Simulation summary

VASP (PBE) gives a dilute solid solution of antimony in copper held at 350 °C and +0.9 GPa (remark: positive pressure is hydrostatic tension) a solute-vacancy binding energy of 0.499 eV, an exchange barrier of 0.440 eV, an activation energy of the solute's diffusion of 1.35 eV and a log10 of the solute's D in cm²/s of -12.95.